Computed values

- InGa3P4 (P3m1): DFT (r2SCAN) calculated lowest direct band-gap energy E_dir 1.248 eV
- YAlP2 (P3m1): DFT (PBE) calculated band gap 1.35 eV